RPBE ΔSCF on r²SCAN+rVV10 geometries predicts that a C atom (bonded to H, 2 C and Ru; one of 5 alike) of intact adsorbed (2,4-dimethylpentadienyl)(ethylcyclopentadienyl)ruthenium on Ru(0001), with a quarter layer of O in hcp hollows (2×2) (coverage 0.99 per nm²) (remark: its lab check passed, but had no case like this) has an EB(C 1s) (EF = 0, calibrated to one experimental line) of 285.07 eV.

PBEsol ΔSCF on r²SCAN+rVV10 geometries gives a C atom (bonded to H, O and C, and to O of the surface) of intact adsorbed butanal on amorphous HfO₂ surface at a coverage of 6.7 OH per nm² (adsorbed at a surface density of 0.84 × 10¹⁴ per cm²) (remark: its lab check passed, but had no case like this; one small patch, and a learned potential made the glass; a bond of the surface opens) a C 1s BE (vs. E_vac of the adsorbate-free surface, one-point calibration to experiment) of 292.24 eV.

PBEsol ΔSCF on r²SCAN+rVV10 geometries predicts that a C atom (bonded to 3 H and Si; one of 3 alike) of intact adsorbed SiMe3(NMe2) on clean c-TaN(100) with a distorted structure (adsorbed at a surface density of 0.65 × 10¹⁴ per cm²) (remark: its lab check passed, but had no case like this; the thin slab distorts; the surface is metastable, as it has a lower form; the slab is probably too thin, so it may be 0.4 eV off; at best metastable, as a reacted form is lower; the hole is probably overscreened in this small cell) has an EB(C 1s) (EF = 0, calibrated to one experimental line) of 285.31 eV.

PBEsol ΔSCF on r²SCAN+rVV10 geometries predicts that a C atom (bonded to H and C, and to Si and Co of the surface; one of 2 alike) of intact adsorbed C2H2 on bare CoSi2(111), ending in a Si-Co-Si trilayer (coverage 0.91 per nm²) (remark: its lab check passed, but had no case like this) has an EB(C 1s) (EF = 0, calibrated to one experimental line) of 283.54 eV.

r²SCAN ΔSCF on r²SCAN+rVV10 geometries predicts that a C atom (in C5H7O2; bonded to O and 2 C, and to N of the surface; one of 2 alike) of reacted acetylacetone (enol) (split into C5H7O2 (on N and Si) and H (on N)) on bare (0001) face of beta-Si₃N₄ (adsorbed at a surface density of 0.67 × 10¹⁴ per cm²) (remark: its lab check passed, but had no case like this; the surface is metastable, as it has a lower form; other products may be lower) has a C 1s BE (vs. E_vac of the adsorbate-free surface, one-point calibration to experiment) of 293.13 eV.

HSE06 ΔSCF on r²SCAN+rVV10 geometries predicts that a C atom (in C8H8O2Ru; bonded to 2 H and 2 C; one of 2 alike) of the adsorbed product of the step Ru(chd)(CO)3 → Ru(chd)(CO)2* + CO (chd = 1,3-cyclohexadiene) on (101)-oriented α-cristobalite SiO₂ with a single-silanol surface concentration of 4.9 × 10¹⁴ cm⁻² (adsorbed at a surface density of 0.61 × 10¹⁴ per cm²) (remark: its lab check passed, but had no case like this; the product may have lower forms) has a C 1s BE (vs. E_vac of the adsorbate-free surface, one-point calibration to experiment) of 290.03 eV.

PBEsol ΔSCF on r²SCAN+rVV10 geometries gives a C atom (bonded to 2 O and C, and to O of the surface) of intact adsorbed CF3COOH on bare α-Al2O3(0001) (coverage 0.73 per nm²) (remark: its lab check passed, but had no case like this; at best metastable, as a reacted form is lower; a bond of the surface opens) a C 1s BE (vs. E_vac of the adsorbate-free surface, one-point calibration to experiment) of 294.66 eV.

PBEsol ΔSCF on r²SCAN+rVV10 geometries gives a C atom (in C9H15Pt; bonded to 3 H and Pt; 4.0 Å above the adsorbate-free surface's top heavy atom; one of 2 alike) of the adsorbed product of the step Pt(MeCp)Me3 → C9H15Pt* + H* (Pt(MeCp)Me3 dissociates at a C-H bond of the ring's methyl) on (2×2) phase of fcc-site O on Ir(111) at 1/4 ML coverage (adsorbed at a surface density of 0.98 × 10¹⁴ per cm²) (remark: its lab check passed, but had no case like this; the product may have lower forms; a charge-transfer final state, so the main line may lie higher) an EB(C 1s) (EF = 0, calibrated to one experimental line) of 283.99 eV.

r²SCAN ΔSCF on r²SCAN+rVV10 geometries predicts that a C atom (bonded to H, 2 C and Pd; C-C 1.42 Å, C-Pd 2.06 Å) of gaseous (allyl)(cyclopentadienyl)palladium (PdCp(allyl)) (in the isolated-molecule limit) (remark: its lab check passed, but lacked some of these elements) has a C 1s binding energy (referenced to the vacuum level, calibrated to one measured line) of 290.73 eV, a ΔEB(C 1s) relative to C bound to 4 H in CH₄(g) of -0.11 eV, a C 1s CLS in the initial-state approximation, relative to C bonded to 4 H in an isolated CH₄ molecule of 1.42 eV and a final-state relaxation contribution to the C 1s chemical shift from carbon bonded to 4 hydrogen atoms in the free CH₄ molecule of -1.53 eV.

HSE06 ΔSCF on r²SCAN+rVV10 geometries predicts that a C atom (bonded to 3 H and C; C-C 1.52 Å) of gaseous N,N'-di-tert-butylacetamidine (HtBu-amd) (isolated molecule) has a C 1s binding energy (referenced to the vacuum level, calibrated to one measured line) of 290.64 eV and a ΔEB(C 1s) relative to C bound to 4 H in CH₄(g) of -0.20 eV.

RPBE ΔSCF on r²SCAN+rVV10 geometries predicts that a C atom (bonded to O and W; C-O 1.14 Å, C-W 2.08 Å) of intact adsorbed W(CO)6 on bare TiSi₂ (001) substrate (C54 phase) (adsorbed at a surface density of 0.64 × 10¹⁴ per cm²) (remark: its lab check passed, but had no case like this; the thin slab distorts; the surface is metastable, as it has a lower form; at best metastable, as a reacted form is lower) has an EB(C 1s) (EF = 0, calibrated to one experimental line) of 286.10 eV.

PBEsol ΔSCF on r²SCAN+rVV10 geometries gives a C atom (bonded to 2 H, N and C; one of 6 alike) of gaseous (tert-butylimido)tris(diethylamido)tantalum (Ta(NtBu)(NEt2)3) (in the isolated-molecule limit) (remark: its lab check passed, but lacked some of these elements) a C 1s binding energy (referenced to the vacuum level, calibrated to one measured line) of 290.70 eV and a ΔEB(C 1s) relative to C bound to 4 H in CH₄(g) of -0.14 eV.

r²SCAN ΔSCF on r²SCAN+rVV10 geometries gives a C atom (in C3H10NSi; bonded to 3 H and Si; one of 3 alike) of reacted SiMe3(NHSiMe3) (split into C3H9Si (on O) and C3H10NSi (on Zr)) on pristine (-111) facet of m-ZrO₂ (adsorbed at a surface density of 0.75 × 10¹⁴ per cm²) (remark: its lab check passed, but had no case like this; other products may be lower) a C 1s BE (vs. E_vac of the adsorbate-free surface, one-point calibration to experiment) of 289.11 eV.

RPBE ΔSCF on r²SCAN+rVV10 geometries predicts that a C atom (bonded to 2 H and 2 C; one of 2 alike) of intact adsorbed BuNH2 on clean Cu(111) surface (adsorbed at a surface density of 1.14 × 10¹⁴ per cm²) (remark: its lab check passed, but had no case like this; the hole is probably overscreened in this small cell) has an EB(C 1s) (EF = 0, calibrated to one experimental line) of 285.16 eV.

RPBE ΔSCF on r²SCAN+rVV10 geometries gives a C atom (bonded to H, O and 2 C) of intact adsorbed AlMe2(OiPr) on clean (110) surface of NiAl (adsorbed at a surface density of 1.08 × 10¹⁴ per cm²) (remark: its lab check passed, but had no case like this) an EB(C 1s) (EF = 0, calibrated to one experimental line) of 286.08 eV.

r²SCAN ΔSCF on r²SCAN+rVV10 geometries predicts that a C atom (bonded to 3 H and C; one of 4 alike) of intact adsorbed SiH3(NiPr2) on clean (110) surface of RuAl (adsorbed at a surface density of 1.00 × 10¹⁴ per cm²) (remark: its lab check passed, but had no case like this; at best metastable, as a reacted form is lower; the hole is probably overscreened in this small cell) has an EB(C 1s) (EF = 0, calibrated to one experimental line) of 284.86 eV.

PBEsol ΔSCF on r²SCAN+rVV10 geometries gives a C atom (bonded to H, 2 C and Ru; one of 4 alike) of intact adsorbed tricarbonyl(1,3-cyclohexadiene)ruthenium on Mo(110)-(2×1)-O (θ = 1/2, 3-fold hollow sites) (adsorbed at a surface density of 0.89 × 10¹⁴ per cm²) (remark: its lab check passed, but had no case like this; at best metastable, as a reacted form is lower) an EB(C 1s) (EF = 0, calibrated to one experimental line) of 284.59 eV.

r²SCAN ΔSCF on r²SCAN+rVV10 geometries gives a C atom (in CH3; bonded to 3 H, and to 3 W of the surface) of the adsorbed product of the step SiMe3* → SiMe2* + Me* (earlier: SiMe3(NMe2) dissociates at its bond to NMe2) on clean W(110) surface (adsorbed at a surface density of 0.88 × 10¹⁴ per cm²) (remark: its lab check passed, but had no case like this; the product may have lower forms) an EB(C 1s) (EF = 0, calibrated to one experimental line) of 284.54 eV.

RPBE ΔSCF on r²SCAN+rVV10 geometries gives a C atom (bonded to H, C and N, and to Co of the surface; one of 2 alike) of intact adsorbed pyrrole on clean Co(0001) surface (adsorbed at a surface density of 1.19 × 10¹⁴ per cm²) (remark: its lab check passed, but had no case like this) an EB(C 1s) (EF = 0, calibrated to one experimental line) of 285.32 eV.

RPBE ΔSCF on r²SCAN+rVV10 geometries gives a C atom (bonded to 2 H, O and C; one of 4 alike) of gaseous tetraethoxotitanium (Ti(OEt)4) (in the isolated-molecule limit) a C 1s binding energy (referenced to the vacuum level, calibrated to one measured line) of 291.70 eV and a ΔEB(C 1s) relative to C bound to 4 H in CH₄(g) of 0.86 eV.

PBEsol ΔSCF on r²SCAN+rVV10 geometries gives a C atom (in CH3O3S; bonded to 3 H and S) of the adsorbed product of the step OH* + MeSO3H → O3SMe* + H2O on MgO(111) after surface hydroxylation, with 13.1 OH/nm² in bridging positions (adsorbed at a surface density of 1.09 × 10¹⁴ per cm²) (remark: its lab check passed, but had no case like this; the product may have lower forms) a C 1s BE (vs. E_vac of the adsorbate-free surface, one-point calibration to experiment) of 289.03 eV.

RPBE ΔSCF on r²SCAN+rVV10 geometries gives a C atom (bonded to 3 C and As) of gaseous (tert-butyl)arsine (AsH2(tBu)) (in the isolated-molecule limit) (remark: its lab check passed, but lacked some of these elements) a C 1s binding energy (referenced to the vacuum level, calibrated to one measured line) of 290.56 eV and a ΔEB(C 1s) relative to C bound to 4 H in CH₄(g) of -0.28 eV.

PBEsol ΔSCF on r²SCAN+rVV10 geometries gives a C atom (bonded to 3 H and C; one of 4 alike) of gaseous (diisopropylamino)silane (SiH3(NiPr2)) (isolated molecule) a C 1s binding energy (referenced to the vacuum level, calibrated to one measured line) of 290.35 eV and a ΔEB(C 1s) relative to C bound to 4 H in CH₄(g) of -0.49 eV.

r²SCAN ΔSCF on r²SCAN+rVV10 geometries predicts that a C atom (in C10H24MoN3; bonded to 3 H and C; one of 6 alike) of the adsorbed product of the step Si-H* + Mo(NtBu)2(NMe2)2 → Si-Mo(NtBu)2(NMe2)* + HNMe2 on Si(100)-(2×1) with two H atoms per dimer, one at each end (adsorbed at a surface density of 0.85 × 10¹⁴ per cm²) (remark: its lab check passed, but had no case like this; the product may have lower forms) has a C 1s BE (vs. E_vac of the adsorbate-free surface, one-point calibration to experiment) of 289.54 eV.

RPBE ΔSCF on r²SCAN+rVV10 geometries gives a C atom (in C4H8O; bonded to H, C and O, and to O of the surface) of reacted butanal (turned into C4H9O2 (with OH from the slab, on Ti)) on TiN(111) slab capped by a complete O plane in place of the next N plane, with one O–H bond per three capping O atoms (adsorbed at a surface density of 1.08 × 10¹⁴ per cm²) (remark: its lab check passed, but had no case like this; an idealized termination; other products may be lower) an EB(C 1s) (EF = 0, calibrated to one experimental line) of 287.43 eV.

PBEsol ΔSCF on r²SCAN+rVV10 geometries gives a C atom (bonded to 3 H and Si; one of 2 alike) of gaseous bis(dimethylamino)dimethylsilane (SiMe2(NMe2)2) (in the isolated-molecule limit) a C 1s binding energy (referenced to the vacuum level, calibrated to one measured line) of 289.63 eV and a ΔEB(C 1s) relative to C bound to 4 H in CH₄(g) of -1.21 eV.

HSE06 ΔSCF on r²SCAN+rVV10 geometries predicts that a C atom (bonded to 2 H, N and C; one of 2 alike) of gaseous bis(1-dimethylamino-2-propoxo)nickel (Ni(dmap)2) (in the isolated-molecule limit) (remark: its lab check passed, but lacked some of these elements) has a C 1s binding energy (referenced to the vacuum level, calibrated to one measured line) of 290.90 eV and a ΔEB(C 1s) relative to C bound to 4 H in CH₄(g) of 0.06 eV.

r²SCAN ΔSCF on r²SCAN+rVV10 geometries predicts that a C atom (bonded to 3 H and S) of intact adsorbed MeSH on bare, unpassivated NiSi(010) (space group No. 62, Pnma setting, b shortest) (adsorbed at a surface density of 0.89 × 10¹⁴ per cm²) (remark: its lab check passed, but had no case like this; the thin slab distorts; the surface is metastable, as it has a lower form; at best metastable, as a reacted form is lower) has an EB(C 1s) (EF = 0, calibrated to one experimental line) of 285.47 eV.

RPBE ΔSCF on r²SCAN+rVV10 geometries predicts that a C atom (bonded to O and 2 C; C-O 1.25 Å, C-C 1.43 to 1.50 Å) of gaseous acetylacetone (enol) (Hacac) (in the isolated-molecule limit) has a C 1s binding energy (referenced to the vacuum level, calibrated to one measured line) of 292.62 eV and a ΔEB(C 1s) relative to C bound to 4 H in CH₄(g) of 1.78 eV.

RPBE ΔSCF on r²SCAN+rVV10 geometries gives a C atom (bonded to 3 H and N; one of 4 alike) of gaseous bis(dimethylamino)silane (SiH2(NMe2)2) (in the isolated-molecule limit) a C 1s binding energy (referenced to the vacuum level, calibrated to one measured line) of 291.18 eV and a ΔEB(C 1s) relative to C bound to 4 H in CH₄(g) of 0.34 eV.